## K2La2Si3O10 (space group I4/mmm, #139)
PBEsol results
lowest optical phonon at the zone centre (negative if imaginary): 76.58 cm⁻¹

## TiW2 (space group Fmmm, #69)
r2SCAN results
lowest optical phonon at the zone centre (negative if imaginary): 122.4 cm⁻¹

## W4Ta3 (space group C2/m)
EAM (force field) results
lowest optical phonon at the zone centre (negative if imaginary): 113.5 cm⁻¹

## WMoSi4 (space group P2)
PBEsol results
lowest optical phonon at the zone centre (negative if imaginary): 127.5 cm⁻¹